Calculated properties

YAgSb2 in P4/nmm, element: Sb by r2SCAN, calibrated -> ¹²¹Sb Mössbauer isomer shift -0.07 mm/s